DFT results

## tetragonal MgInBr₂Cl (space group P4/mmm), +3% uniaxial strain along [110]
DFT (PBEsol) results
remark: without LO-TO splitting
highest phonon wavenumber at q = 0 (without LO–TO splitting): 352 cm^-1